Relaxed structures from a DFT study of Bi at the Σ19 (116)[1-10] symmetric tilt grain boundary in bcc Mo

They can include metastable forms and reference structures, such as a clean host or a free molecule. Learned potentials proposed many of the starting structures, and made any amorphous part.

A periodic cell (BiMo107), relaxed in r2SCAN with the first 14 atoms held:
108
Lattice="4.4559 6.867 0 -4.4559 6.867 0 0 0 28.1963" pbc="T T T"
Mo 1.114 2.808 0.49
Mo -1.114 4.983 0.503
Mo 1.114 9.675 0.49
Mo -1.114 11.85 0.503
Mo -3.342 7.111 1.03
Mo 1.114 7.111 1.03
Mo -1.114 2.448 1.872
Mo -1.114 9.315 1.872
Mo -1.114 6.894 26.593
Mo 3.342 6.894 26.593
Mo 1.114 4.845 27.133
Mo 1.114 11.712 27.133
Mo -1.114 2.544 27.307
Mo -1.114 9.411 27.307
Mo 1.116 4.702 2.194
Mo 1.116 11.569 2.195
Mo -1.112 6.807 2.631
Mo 3.344 6.807 2.63
Mo 1.117 2.082 3.311
Mo 1.115 8.948 3.31
Mo -1.111 4.298 3.726
Mo -1.111 11.165 3.729
Mo -3.339 6.451 4.217
Mo 1.117 6.451 4.217
Mo -1.111 1.74 4.796
Mo -1.11 8.608 4.793
Mo 1.119 3.927 5.267
Mo 1.117 10.794 5.267
Mo -1.11 6.098 5.75
Mo 3.346 6.097 5.749
Mo -3.338 8.252 6.296
Mo 1.119 8.252 6.296
Mo -1.109 3.56 6.793
Mo -1.109 10.426 6.799
Mo -3.338 5.732 7.292
Mo 1.12 5.731 7.292
Mo -1.109 7.884 7.833
Mo 3.347 7.885 7.84
Mo 1.119 3.194 8.328
Mo 1.119 10.061 8.329
Mo -1.108 5.367 8.818
Mo 3.348 5.367 8.813
Mo -3.337 7.536 9.344
Mo 1.122 7.535 9.344
Mo -1.107 2.835 9.857
Mo -1.108 9.7 9.882
Mo 1.121 5.031 10.309
Mo 1.12 11.898 10.309
Mo -1.107 7.172 10.916
Mo 3.349 7.176 10.913
Mo 1.128 2.449 11.396
Mo 1.114 9.317 11.397
Mo -1.107 4.682 11.807
Mo -1.108 11.531 11.801
Mo -3.289 6.844 12.44
Mo 1.077 6.844 12.441
Mo -1.107 2.113 12.934
Mo -1.108 8.888 13.029
Mo 1.118 4.31 13.196
Mo 1.123 11.178 13.197
Mo 1.132 1.906 14.617
Mo -1.107 4.093 14.59
Mo 1.11 8.775 14.618
Mo -1.108 10.834 14.613
Bi 3.349 6.683 14.682
Mo -1.108 6.612 15.137
Mo 1.101 4.423 16.008
Mo 1.14 11.29 16.008
Mo -1.108 2.196 16.341
Mo -1.108 9.022 16.314
Mo -3.303 6.935 16.83
Mo 1.084 6.937 16.828
Mo -1.108 4.771 17.435
Mo -1.109 11.635 17.446
Mo 1.116 2.575 17.862
Mo 1.122 9.442 17.863
Mo -1.109 7.278 18.348
Mo 3.347 7.285 18.367
Mo 1.116 5.128 18.94
Mo 1.122 11.995 18.94
Mo -1.109 2.944 19.407
Mo -1.109 9.816 19.389
Mo -3.337 7.642 19.912
Mo 1.119 7.642 19.913
Mo -1.11 5.478 20.427
Mo 3.346 5.476 20.439
Mo 1.117 3.309 20.937
Mo 1.119 10.176 20.938
Mo -1.11 7.995 21.421
Mo 3.346 7.997 21.418
Mo -3.34 5.848 21.981
Mo 1.12 5.848 21.98
Mo -1.11 3.671 22.464
Mo -1.111 10.537 22.459
Mo -3.338 8.367 22.962
Mo 1.116 8.367 22.963
Mo -1.111 6.2 23.486
Mo 3.345 6.2 23.49
Mo 1.116 4.039 24.008
Mo 1.116 10.907 24.009
Mo -1.112 1.833 24.435
Mo -1.112 8.702 24.437
Mo -3.339 6.56 25.059
Mo 1.116 6.56 25.059
Mo -1.111 4.424 25.53
Mo -1.112 11.292 25.528
Mo 1.115 2.183 25.938
Mo 1.115 9.049 25.939

A periodic cell (BiMo107), relaxed in r2SCAN with the first 14 atoms held:
108
Lattice="4.4559 6.867 0 -4.4559 6.867 0 0 0 28.1963" pbc="T T T"
Mo 1.114 2.808 0.49
Mo -1.114 4.983 0.503
Mo 1.114 9.675 0.49
Mo -1.114 11.85 0.503
Mo -3.342 7.111 1.03
Mo 1.114 7.111 1.03
Mo -1.114 2.448 1.872
Mo -1.114 9.315 1.872
Mo -1.114 6.894 26.593
Mo 3.342 6.894 26.593
Mo 1.114 4.845 27.133
Mo 1.114 11.712 27.133
Mo -1.114 2.544 27.307
Mo -1.114 9.411 27.307
Mo 1.114 4.694 2.196
Mo 1.114 11.56 2.195
Mo -1.115 6.797 2.627
Mo 3.341 6.797 2.627
Mo 1.114 2.066 3.308
Mo 1.114 8.931 3.313
Mo -1.114 4.282 3.726
Mo -1.114 11.148 3.726
Mo -3.343 6.43 4.219
Mo 1.113 6.429 4.214
Mo -1.113 8.58 4.785
Mo 3.342 8.58 4.785
Mo 1.114 3.892 5.269
Mo 1.114 10.761 5.264
Mo -1.111 6.063 5.742
Mo 3.339 6.063 5.742
Mo -3.342 8.207 6.298
Mo 1.114 8.208 6.306
Mo -1.116 3.518 6.792
Mo -1.111 10.386 6.792
Mo -3.341 5.686 7.296
Mo 1.114 5.683 7.284
Mo -1.113 7.844 7.814
Mo 3.342 7.843 7.814
Mo 1.114 3.147 8.333
Mo 1.114 10.016 8.319
Mo -1.116 5.318 8.799
Mo 3.344 5.318 8.799
Mo -3.341 7.466 9.346
Mo 1.114 7.477 9.346
Mo -1.117 2.768 9.866
Mo -1.11 9.635 9.866
Mo 1.115 4.943 10.289
Mo 1.114 11.819 10.308
Mo -1.143 7.113 10.873
Mo 3.373 7.114 10.874
Mo 1.114 2.321 11.384
Mo 1.115 9.262 11.39
Mo -1.133 4.607 11.769
Mo -1.094 11.474 11.768
Mo -3.342 6.758 12.501
Bi 1.114 6.749 12.894
Mo -1.124 1.968 13.063
Mo 1.114 4.035 13.149
Mo -1.104 8.834 13.065
Mo 1.115 11.133 13.193
Mo 1.115 1.907 14.62
Mo -1.104 4.127 14.576
Mo -1.123 10.995 14.575
Mo 1.115 8.886 14.761
Mo -1.171 6.68 15.243
Mo 3.397 6.68 15.242
Mo 1.115 4.498 15.958
Mo 1.114 11.354 15.971
Mo -1.101 2.249 16.33
Mo -1.125 9.115 16.33
Mo -3.342 6.988 16.786
Mo 1.114 7.002 16.797
Mo -1.11 4.845 17.43
Mo -1.118 11.712 17.43
Mo 1.114 2.636 17.844
Mo 1.114 9.506 17.875
Mo -1.111 7.344 18.369
Mo 3.338 7.343 18.369
Mo -3.341 5.174 18.923
Mo 1.114 5.172 18.924
Mo -1.114 2.992 19.4
Mo -1.113 9.86 19.4
Mo -3.341 7.684 19.892
Mo 1.115 7.684 19.888
Mo -1.113 5.526 20.431
Mo 3.341 5.526 20.431
Mo 1.114 3.351 20.929
Mo 1.114 10.219 20.938
Mo -1.115 8.042 21.428
Mo 3.343 8.043 21.428
Mo -3.342 5.885 21.973
Mo 1.115 5.886 21.974
Mo -1.112 3.708 22.461
Mo -1.115 10.575 22.461
Mo -3.342 8.398 22.954
Mo 1.115 8.398 22.952
Mo -1.114 6.227 23.488
Mo 3.343 6.227 23.488
Mo 1.115 4.063 24.004
Mo 1.115 10.93 24.007
Mo -1.113 1.856 24.437
Mo -1.115 8.723 24.437
Mo -3.342 6.577 25.056
Mo 1.114 6.577 25.057
Mo -1.114 4.44 25.53
Mo -1.113 11.306 25.53
Mo 1.114 2.197 25.934
Mo 1.114 9.063 25.934

A periodic cell (BiMo107), relaxed in r2SCAN with the first 14 atoms held:
108
Lattice="4.4559 6.867 0 -4.4559 6.867 0 0 0 28.1963" pbc="T T T"
Mo 1.114 2.808 0.49
Mo -1.114 4.983 0.503
Mo 1.114 9.675 0.49
Mo -1.114 11.85 0.503
Mo -3.342 7.111 1.03
Mo 1.114 7.111 1.03
Mo -1.114 2.448 1.872
Mo -1.114 9.315 1.872
Mo -1.114 6.894 26.593
Mo 3.342 6.894 26.593
Mo 1.114 4.845 27.133
Mo 1.114 11.712 27.133
Mo -1.114 2.544 27.307
Mo -1.114 9.411 27.307
Mo 1.114 4.714 2.193
Mo 1.114 11.581 2.194
Mo -1.115 6.823 2.627
Mo 3.342 6.824 2.627
Mo 1.114 2.109 3.317
Mo 1.114 8.976 3.317
Mo -1.114 4.331 3.721
Mo -1.115 11.198 3.721
Mo -3.343 6.487 4.218
Mo 1.113 6.486 4.219
Mo -1.114 1.785 4.792
Mo -1.114 8.652 4.792
Mo 1.114 3.974 5.267
Mo 1.114 10.841 5.27
Mo -1.114 6.149 5.744
Mo 3.341 6.149 5.745
Mo -3.342 8.309 6.307
Mo 1.114 8.309 6.305
Mo -1.116 3.628 6.788
Mo -1.113 10.495 6.789
Mo -3.342 5.801 7.3
Mo 1.114 5.799 7.301
Mo -1.113 7.967 7.819
Mo 3.341 7.967 7.819
Mo 1.114 3.273 8.326
Mo 1.114 10.139 8.336
Mo -1.115 5.457 8.814
Mo 3.343 5.456 8.814
Mo -3.342 7.614 9.371
Mo 1.114 7.615 9.368
Mo -1.113 2.925 9.851
Mo -1.114 9.793 9.851
Mo 1.114 5.108 10.334
Mo 1.115 11.974 10.335
Mo -1.117 7.281 10.887
Mo 3.346 7.282 10.887
Mo 1.115 2.574 11.385
Mo 1.115 9.437 11.417
Mo -1.118 4.786 11.817
Mo -1.109 11.652 11.817
Mo -3.341 6.948 12.468
Mo 1.115 6.934 12.479
Mo -1.126 2.194 12.923
Mo -1.101 9.059 12.924
Mo 1.114 4.432 13.274
Mo 1.114 11.315 13.292
Mo -1.051 6.636 14.024
Mo 3.281 6.637 14.024
Mo 1.114 1.999 14.504
Mo -1.124 4.084 14.666
Mo 1.114 8.748 14.669
Mo -1.104 10.952 14.667
Mo 1.113 4.341 16.044
Mo 1.113 10.945 16.096
Mo -1.1 2.004 16.21
Mo -1.127 8.87 16.208
Bi -3.342 6.793 16.411
Mo 1.114 6.823 16.777
Mo -1.096 4.689 17.46
Mo -1.133 11.555 17.461
Mo 1.113 2.489 17.874
Mo 1.114 9.272 17.888
Mo -1.085 7.193 18.387
Mo 3.311 7.194 18.387
Mo 1.114 5.032 18.949
Mo 1.113 11.891 18.97
Mo -1.111 2.853 19.386
Mo -1.118 9.721 19.386
Mo -3.342 7.563 19.916
Mo 1.113 7.553 19.919
Mo -1.112 5.402 20.442
Mo 3.339 5.402 20.442
Mo 1.114 3.248 20.946
Mo 1.114 10.111 20.935
Mo -1.115 7.935 21.433
Mo 3.342 7.936 21.433
Mo -3.342 5.785 21.99
Mo 1.114 5.788 21.978
Mo -1.111 3.612 22.458
Mo -1.117 10.48 22.458
Mo -3.342 8.311 22.953
Mo 1.114 8.311 22.963
Mo -1.117 6.154 23.49
Mo 3.345 6.154 23.49
Mo 1.114 3.997 24.011
Mo 1.114 10.863 24.007
Mo -1.113 1.798 24.443
Mo -1.116 8.665 24.443
Mo -3.342 6.535 25.06
Mo 1.114 6.534 25.054
Mo -1.114 4.403 25.524
Mo -1.113 11.269 25.524
Mo 1.115 2.164 25.937
Mo 1.115 9.031 25.943

A periodic cell (BiMo107), relaxed in r2SCAN with the first 14 atoms held:
108
Lattice="4.4559 6.867 0 -4.4559 6.867 0 0 0 28.1963" pbc="T T T"
Mo 1.114 2.808 0.49
Mo -1.114 4.983 0.503
Mo 1.114 9.675 0.49
Mo -1.114 11.85 0.503
Mo -3.342 7.111 1.03
Mo 1.114 7.111 1.03
Mo -1.114 2.448 1.872
Mo -1.114 9.315 1.872
Mo -1.114 6.894 26.593
Mo 3.342 6.894 26.593
Mo 1.114 4.845 27.133
Mo 1.114 11.712 27.133
Mo -1.114 2.544 27.307
Mo -1.114 9.411 27.307
Mo 1.114 4.672 2.203
Mo 1.115 11.54 2.202
Mo -1.114 6.772 2.618
Mo 3.342 6.771 2.625
Mo 1.115 2.023 3.299
Mo 1.114 8.889 3.299
Mo -1.114 4.234 3.731
Mo -1.114 11.103 3.726
Mo -3.339 6.376 4.216
Mo 1.111 6.375 4.216
Mo -1.113 8.509 4.789
Mo 3.342 8.508 4.778
Mo 1.117 3.819 5.27
Mo 1.112 10.686 5.269
Mo -1.113 5.985 5.731
Mo 3.342 5.986 5.743
Mo -3.34 8.125 6.286
Mo 1.115 8.125 6.286
Mo -1.113 3.426 6.79
Mo -1.114 10.303 6.781
Mo -3.344 5.58 7.283
Mo 1.117 5.579 7.283
Mo -1.113 7.735 7.803
Mo 3.343 7.723 7.798
Mo 1.118 3.022 8.337
Mo 1.112 9.889 8.337
Mo -1.113 5.181 8.758
Mo 3.342 5.189 8.784
Mo -3.369 7.341 9.314
Mo 1.142 7.342 9.314
Mo -1.114 2.549 9.828
Mo -1.112 9.512 9.846
Mo 1.13 4.83 10.29
Mo 1.099 11.698 10.291
Mo 3.342 6.935 10.929
Bi -1.113 6.885 11.251
Mo 1.129 2.078 11.481
Mo 1.1 8.946 11.479
Mo -1.113 4.173 11.651
Mo -1.113 11.329 11.707
Mo -1.113 1.87 13.027
Mo 1.108 4.049 13.065
Mo 1.121 10.915 13.067
Mo -1.114 8.853 13.216
Mo -3.415 6.589 13.672
Mo 1.185 6.589 13.674
Mo -1.114 4.385 14.442
Mo -1.113 11.23 14.464
Mo 1.101 2.12 14.794
Mo 1.127 8.988 14.794
Mo -1.115 6.873 15.245
Mo 3.341 6.86 15.233
Mo 1.109 4.696 15.911
Mo 1.119 11.564 15.911
Mo -1.115 2.478 16.306
Mo -1.114 9.347 16.339
Mo -3.338 7.186 16.828
Mo 1.109 7.186 16.828
Mo -1.115 5.003 17.392
Mo -1.114 11.869 17.395
Mo 1.113 2.813 17.872
Mo 1.114 9.68 17.872
Mo -1.114 7.497 18.347
Mo 3.342 7.499 18.35
Mo -3.341 5.33 18.908
Mo 1.113 5.33 18.908
Mo -1.114 3.14 19.388
Mo -1.114 10.007 19.398
Mo -3.343 7.827 19.908
Mo 1.115 7.827 19.908
Mo 3.342 5.65 20.421
Mo -1.114 5.652 20.421
Mo 1.112 3.473 20.937
Mo 1.115 10.341 20.937
Mo -1.114 8.151 21.416
Mo 3.341 8.151 21.418
Mo -3.342 5.986 21.973
Mo 1.114 5.986 21.973
Mo -1.114 3.8 22.454
Mo -1.113 10.666 22.458
Mo -3.342 8.483 22.956
Mo 1.115 8.482 22.956
Mo -1.114 6.3 23.487
Mo 3.342 6.299 23.486
Mo 1.115 4.13 24.007
Mo 1.114 10.997 24.007
Mo -1.114 1.914 24.431
Mo -1.114 8.78 24.431
Mo -3.342 6.617 25.063
Mo 1.114 6.617 25.063
Mo -1.113 4.472 25.529
Mo -1.114 11.339 25.531
Mo 1.114 2.227 25.935
Mo 1.115 9.095 25.934

A periodic cell (BiMo108), relaxed in r2SCAN with the first 14 atoms held:
109
Lattice="4.4559 6.867 0 -4.4559 6.867 0 0 0 28.1963" pbc="T T T"
Mo 1.114 2.808 0.49
Mo -1.114 4.983 0.503
Mo 1.114 9.675 0.49
Mo -1.114 11.85 0.503
Mo -3.342 7.111 1.03
Mo 1.114 7.111 1.03
Mo -1.114 2.448 1.872
Mo -1.114 9.315 1.872
Mo -1.114 6.894 26.593
Mo 3.342 6.894 26.593
Mo 1.114 4.845 27.133
Mo 1.114 11.712 27.133
Mo -1.114 2.544 27.307
Mo -1.114 9.411 27.307
Mo 1.114 4.703 2.179
Mo 1.113 11.57 2.179
Mo -1.115 6.805 2.608
Mo 3.341 6.806 2.607
Mo 1.114 2.081 3.291
Mo 1.114 8.947 3.291
Mo -1.114 4.303 3.704
Mo -1.115 11.168 3.703
Mo -3.343 6.451 4.188
Mo 1.113 6.452 4.189
Mo -1.115 1.742 4.762
Mo -1.114 8.608 4.767
Mo 1.113 3.929 5.232
Mo 1.114 10.795 5.232
Mo -1.115 6.099 5.71
Mo 3.34 6.099 5.708
Mo -3.343 8.255 6.25
Mo 1.113 8.254 6.254
Mo -1.115 10.424 6.75
Mo -1.115 3.564 6.752
Mo -3.343 5.731 7.244
Mo 1.112 5.732 7.244
Mo -1.114 7.887 7.782
Mo 3.34 7.892 7.77
Mo 1.112 3.2 8.277
Mo 1.115 10.065 8.277
Mo -1.117 5.377 8.765
Mo 3.338 5.365 8.752
Mo -3.346 7.544 9.261
Mo 1.109 7.543 9.274
Mo -1.114 2.856 9.814
Mo -1.111 9.693 9.808
Mo 1.12 5.011 10.245
Mo 1.114 11.883 10.248
Mo -1.114 7.176 10.829
Mo 3.34 7.189 10.789
Mo 1.113 2.456 11.337
Mo 1.121 9.337 11.339
Mo -1.124 11.513 11.742
Mo -1.108 4.688 11.779
Mo -3.48 6.86 12.212
Mo 1.238 6.859 12.298
Mo -1.11 2.086 12.933
Mo -1.075 8.864 12.923
Mo 1.156 4.28 13.159
Mo 1.065 11.177 13.165
Mo 0.985 2.039 14.626
Mo -1.102 4.024 14.617
Bi -2.23 6.523 14.611
Mo 0.413 6.48 14.605
Mo 1.184 8.852 14.612
Mo -1.111 10.852 14.603
Mo 3.313 6.573 15.188
Mo 1.166 4.31 16.079
Mo 1.063 11.207 16.067
Mo -1.077 8.898 16.325
Mo -1.105 2.147 16.364
Mo -3.445 6.909 17.031
Mo 1.223 6.907 16.965
Mo -1.104 4.758 17.463
Mo -1.116 11.573 17.486
Mo 1.128 2.526 17.922
Mo 1.113 9.408 17.919
Mo -1.1 7.242 18.433
Mo 3.342 7.256 18.446
Mo 1.127 5.074 19.003
Mo 1.12 11.949 19.001
Mo -1.11 2.927 19.44
Mo -1.106 9.763 19.448
Mo -3.345 7.613 19.984
Mo 1.118 7.611 19.98
Mo 3.343 5.44 20.479
Mo -1.113 5.451 20.479
Mo 1.115 3.283 20.982
Mo 1.119 10.151 20.982
Mo -1.111 7.971 21.464
Mo 3.343 7.973 21.469
Mo -3.339 5.825 22.021
Mo 1.114 5.825 22.022
Mo -1.112 3.651 22.496
Mo -1.112 10.514 22.498
Mo -3.341 8.349 23
Mo 1.117 8.349 22.998
Mo -1.112 6.183 23.516
Mo 3.343 6.182 23.517
Mo 1.116 4.026 24.034
Mo 1.116 10.893 24.035
Mo -1.113 1.822 24.46
Mo -1.112 8.687 24.458
Mo -3.341 6.551 25.081
Mo 1.116 6.551 25.079
Mo -1.113 4.419 25.543
Mo -1.112 11.284 25.544
Mo 1.115 2.177 25.956
Mo 1.114 9.044 25.955

A periodic cell (BiMo107), relaxed in r2SCAN with the first 14 atoms held:
108
Lattice="4.4559 6.867 0 -4.4559 6.867 0 0 0 28.1963" pbc="T T T"
Mo 1.114 2.808 0.49
Mo -1.114 4.983 0.503
Mo 1.114 9.675 0.49
Mo -1.114 11.85 0.503
Mo -3.342 7.111 1.03
Mo 1.114 7.111 1.03
Mo -1.114 2.448 1.872
Mo -1.114 9.315 1.872
Mo -1.114 6.894 26.593
Mo 3.342 6.894 26.593
Mo 1.114 4.845 27.133
Mo 1.114 11.712 27.133
Mo -1.114 2.544 27.307
Mo -1.114 9.411 27.307
Mo 1.114 4.703 2.192
Mo 1.114 11.57 2.192
Mo -1.114 6.809 2.626
Mo 3.341 6.809 2.627
Mo 1.114 2.086 3.306
Mo 1.114 8.952 3.308
Mo -1.114 4.303 3.72
Mo -1.114 11.17 3.721
Mo -3.342 6.456 4.21
Mo 1.113 6.455 4.208
Mo -1.116 1.747 4.788
Mo -1.112 8.614 4.789
Mo 1.114 3.934 5.262
Mo 1.114 10.801 5.259
Mo -1.114 6.107 5.741
Mo 3.342 6.107 5.741
Mo -3.342 8.265 6.283
Mo 1.114 8.262 6.292
Mo -1.115 3.57 6.784
Mo -1.113 10.437 6.784
Mo -3.342 5.74 7.282
Mo 1.114 5.742 7.282
Mo -1.115 7.896 7.822
Mo 3.343 7.896 7.822
Mo 1.114 3.207 8.324
Mo 1.115 10.07 8.32
Mo -1.11 5.379 8.809
Mo 3.338 5.379 8.809
Mo -3.341 7.55 9.309
Mo 1.114 7.55 9.343
Mo -1.111 2.855 9.848
Mo -1.116 9.722 9.848
Mo 1.114 5.048 10.309
Mo 1.115 11.909 10.303
Mo -1.097 7.187 10.882
Mo 3.326 7.186 10.882
Mo 1.115 2.481 11.353
Mo 1.115 9.357 11.4
Mo -1.109 4.709 11.811
Mo -1.119 11.576 11.811
Mo -3.343 6.819 12.306
Mo 1.114 6.83 12.464
Mo -1.194 2.045 12.919
Mo -1.033 8.911 12.92
Mo 1.114 4.372 13.195
Mo 1.114 11.255 13.229
Mo -1.107 4 14.61
Bi -3.341 8.517 14.6
Mo 1.115 8.725 14.578
Mo -1.12 10.867 14.611
Mo 3.314 6.516 15.148
Mo -1.085 6.515 15.151
Mo 1.114 4.409 16.001
Mo 1.114 11.25 15.978
Mo -1.162 2.127 16.387
Mo -1.065 8.994 16.387
Mo 1.114 6.871 16.754
Mo -3.341 6.846 16.896
Mo -1.112 4.745 17.448
Mo -1.116 11.612 17.449
Mo 1.115 2.546 17.9
Mo 1.114 9.413 17.863
Mo -1.098 7.248 18.374
Mo 3.327 7.249 18.374
Mo 1.115 5.098 18.938
Mo 1.115 11.956 18.939
Mo -1.112 2.919 19.423
Mo -1.114 9.786 19.424
Mo -3.341 7.606 19.926
Mo 1.115 7.606 19.895
Mo -1.111 5.453 20.442
Mo 3.34 5.453 20.442
Mo 1.114 3.285 20.938
Mo 1.115 10.147 20.942
Mo -1.116 7.978 21.435
Mo 3.345 7.978 21.435
Mo -3.341 5.828 21.982
Mo 1.115 5.83 21.983
Mo -1.113 3.657 22.475
Mo -1.114 10.524 22.475
Mo -3.342 8.352 22.967
Mo 1.114 8.351 22.96
Mo -1.113 6.187 23.493
Mo 3.342 6.186 23.492
Mo 1.115 4.027 24.009
Mo 1.114 10.894 24.014
Mo -1.114 1.822 24.442
Mo -1.112 8.689 24.443
Mo -3.341 6.552 25.06
Mo 1.115 6.552 25.062
Mo -1.114 4.421 25.534
Mo -1.112 11.288 25.535
Mo 1.115 2.179 25.94
Mo 1.115 9.043 25.937

A periodic cell (BiMo107), relaxed in r2SCAN with the first 14 atoms held:
108
Lattice="4.4559 6.867 0 -4.4559 6.867 0 0 0 28.1963" pbc="T T T"
Mo 1.114 2.808 0.49
Mo -1.114 4.983 0.503
Mo 1.114 9.675 0.49
Mo -1.114 11.85 0.503
Mo -3.342 7.111 1.03
Mo 1.114 7.111 1.03
Mo -1.114 2.448 1.872
Mo -1.114 9.315 1.872
Mo -1.114 6.894 26.593
Mo 3.342 6.894 26.593
Mo 1.114 4.845 27.133
Mo 1.114 11.712 27.133
Mo -1.114 2.544 27.307
Mo -1.114 9.411 27.307
Mo 1.115 4.695 2.195
Mo 1.115 11.562 2.195
Mo -1.113 6.797 2.632
Mo 3.342 6.796 2.631
Mo 1.116 2.064 3.307
Mo 1.114 8.931 3.307
Mo -1.113 4.279 3.728
Mo -1.113 11.147 3.729
Mo -3.341 6.429 4.215
Mo 1.115 6.429 4.216
Mo -1.112 8.58 4.792
Mo 3.344 8.579 4.792
Mo 1.116 3.896 5.265
Mo 1.117 10.763 5.265
Mo -1.112 6.066 5.746
Mo 3.344 6.064 5.749
Mo -3.339 8.215 6.294
Mo 1.116 8.214 6.295
Mo -1.112 3.519 6.794
Mo -1.111 10.386 6.798
Mo -3.34 5.689 7.283
Mo 1.118 5.688 7.284
Mo -1.111 7.833 7.835
Mo 3.345 7.837 7.836
Mo 1.12 3.143 8.322
Mo 1.113 10.01 8.323
Mo -1.111 5.316 8.801
Mo 3.345 5.317 8.814
Mo -3.338 7.476 9.349
Mo 1.119 7.476 9.35
Mo -1.11 2.762 9.86
Mo -1.11 9.637 9.871
Mo 1.119 4.974 10.289
Mo 1.117 11.841 10.29
Mo -1.11 7.106 10.928
Mo 3.346 7.1 10.931
Mo 1.101 2.356 11.398
Mo 1.135 9.223 11.399
Mo -1.11 4.597 11.749
Mo -1.11 11.448 11.758
Mo -3.325 6.785 12.467
Mo 1.105 6.785 12.468
Mo -1.11 1.988 13.043
Mo -1.11 8.804 13.031
Mo 1.036 4.232 13.142
Mo 1.199 11.1 13.142
Bi -1.111 11.2 14.536
Mo 1.112 1.935 14.625
Mo -1.111 4.153 14.567
Mo 1.123 8.803 14.625
Mo -1.11 6.703 15.166
Mo 3.343 6.968 15.231
Mo 1.025 4.488 15.988
Mo 1.208 11.354 15.988
Mo -1.111 9.072 16.309
Mo -1.111 2.291 16.363
Mo -3.327 7.014 16.787
Mo 1.103 7.015 16.787
Mo -1.111 11.717 17.396
Mo -1.112 4.865 17.451
Mo 1.114 2.641 17.864
Mo 1.119 9.508 17.864
Mo -1.112 7.346 18.346
Mo 3.344 7.355 18.364
Mo -3.346 5.194 18.928
Mo 1.122 5.193 18.927
Mo -1.111 3.005 19.408
Mo -1.112 9.873 19.397
Mo -3.34 7.692 19.887
Mo 1.116 7.691 19.887
Mo -1.112 5.531 20.437
Mo 3.344 5.528 20.406
Mo 1.121 3.36 20.931
Mo 1.111 10.226 20.931
Mo -1.112 8.046 21.418
Mo 3.343 8.048 21.424
Mo -3.342 5.891 21.977
Mo 1.118 5.891 21.977
Mo -1.112 3.712 22.463
Mo -1.113 10.579 22.459
Mo -3.34 8.401 22.951
Mo 1.115 8.402 22.952
Mo -1.112 6.231 23.49
Mo 3.344 6.228 23.479
Mo 1.115 4.066 24.005
Mo 1.115 10.934 24.006
Mo -1.113 1.859 24.436
Mo -1.113 8.727 24.433
Mo -3.34 6.579 25.057
Mo 1.114 6.578 25.057
Mo -1.113 4.439 25.529
Mo -1.113 11.308 25.529
Mo 1.115 2.198 25.933
Mo 1.114 9.063 25.934

A slab (BiMo107), relaxed in r2SCAN with the first 14 atoms held:
108
Lattice="4.4559 6.867 0 -4.4559 6.867 0 0 0 39.98" pbc="T T F"
Mo -1.113 6.954 18.646
Mo 3.343 6.954 18.646
Mo 1.115 4.88 19.193
Mo 1.115 11.747 19.193
Mo -1.113 2.616 19.312
Mo -1.113 9.483 19.312
Mo 1.115 2.745 20.704
Mo -1.113 4.949 20.741
Mo 1.115 9.612 20.704
Mo -1.113 11.816 20.741
Mo -3.341 7.062 21.288
Mo 1.115 7.062 21.288
Mo -1.113 2.389 22.086
Mo -1.113 9.256 22.086
Mo -1.113 4.171 6.5
Mo -1.113 11.038 6.5
Mo 1.115 1.927 6.998
Mo 1.115 8.794 6.998
Mo -1.113 6.517 7.423
Mo 3.343 6.517 7.423
Mo 1.115 4.427 7.795
Mo 1.115 11.294 7.795
Mo -1.113 2.309 8.275
Mo -1.113 9.176 8.275
Mo -3.341 6.996 8.815
Mo 1.115 6.996 8.815
Mo -1.113 4.837 9.396
Mo -1.113 11.704 9.396
Mo 1.115 2.669 9.896
Mo 1.115 9.536 9.896
Mo -1.113 7.357 10.405
Mo 3.343 7.357 10.405
Mo -3.341 5.185 10.883
Mo 1.115 5.185 10.883
Mo -1.113 3.006 11.395
Mo -1.113 9.873 11.395
Mo -3.341 7.706 11.907
Mo 1.115 7.706 11.907
Mo -1.113 5.544 12.439
Mo 3.343 5.545 12.439
Mo 1.115 3.384 12.953
Mo 1.115 10.25 12.953
Mo -1.113 8.072 13.436
Mo 3.343 8.072 13.436
Mo -3.341 5.914 13.974
Mo 1.115 5.914 13.974
Mo -1.113 3.741 14.469
Mo -1.113 10.608 14.469
Mo -3.341 8.429 14.959
Mo 1.115 8.429 14.959
Mo -1.113 6.263 15.51
Mo 3.343 6.263 15.51
Mo 1.115 4.11 16.023
Mo 1.115 10.977 16.023
Mo -1.113 1.899 16.448
Mo -1.113 8.765 16.448
Mo -3.341 6.626 17.087
Mo 1.115 6.626 17.088
Mo -1.113 4.5 17.547
Mo -1.113 11.367 17.547
Mo 1.115 2.258 17.933
Mo 1.115 9.125 17.934
Mo 1.115 4.637 22.434
Mo 1.115 11.503 22.434
Mo -1.112 6.749 22.872
Mo 3.343 6.749 22.872
Mo 1.115 2.024 23.546
Mo 1.115 8.889 23.541
Mo -1.113 4.239 23.959
Mo -1.113 11.106 23.959
Mo -3.341 6.388 24.459
Mo 1.115 6.386 24.464
Mo -1.113 8.547 25.03
Mo 3.343 8.547 25.03
Mo 1.115 3.866 25.516
Mo 1.115 10.732 25.515
Mo -1.111 6.039 25.997
Mo 3.341 6.039 25.997
Mo -3.341 8.198 26.546
Mo 1.115 8.198 26.535
Mo -1.113 3.508 27.027
Mo -1.113 10.375 27.027
Mo -3.341 5.667 27.537
Mo 1.115 5.668 27.565
Mo -1.114 7.828 28.074
Mo 3.344 7.829 28.074
Mo 1.115 3.131 28.594
Mo 1.115 9.994 28.586
Mo -1.104 5.313 29.087
Mo 3.334 5.313 29.087
Mo -3.341 7.477 29.571
Mo 1.115 7.491 29.565
Mo -1.118 2.794 30.076
Mo -1.107 9.661 30.076
Mo 1.115 11.855 30.572
Mo 1.115 4.962 30.66
Mo -1.092 7.131 31.168
Mo 3.322 7.131 31.168
Mo 1.115 2.389 31.665
Mo 1.115 9.3 31.706
Mo -1.146 4.534 32.163
Mo -1.08 11.4 32.163
Mo -3.341 6.636 32.524
Mo 1.115 6.685 32.52
Mo -1.071 2.123 32.997
Mo -1.155 8.99 32.997
Mo 1.115 11.15 33.458
Bi 1.115 4.151 34.087
